Simulation summary

formula	space group	theory	remark	heat of formation [eV/atom]
ZnTa3B8	P6/mmm	HSE	-	-0.48
Cd2HgSeTe2	Imm2	revTPSS	doubtful: it includes the strain energy of another functional's geometry	-0.30
titanium orthosilicate	Pmc2_1	MACE-MPA-0+D3(BJ) (machine-learned potential)	-	-2.94
InAl5P3Sb3	P3m1	r²SCAN	-	-0.36
Ti2TaNi	P4/mmm	r²SCAN	-	-0.17
In2Ga2S3Se	Cm	r²SCAN	doubtful: it includes the strain energy of another functional's geometry	-0.71
LiZn2AlO4	I-42m	r²SCAN	-	-2.32
RuGe2	C2/m	r²SCAN+rVV10	-	-0.25
InGeSbTe3	P3m1	LAK	doubtful: it relaxed to a cell whose proportions differ from the given one's by over 8%	-0.09
LaAgAu3In	R3m	r²SCAN	-	-0.49
Ti2CuB2	Cmmm	GGA-PBEsol	-	-0.72
In2NP	Pmm2	MACE-MPA-0 (machine-learned potential)	-	0.02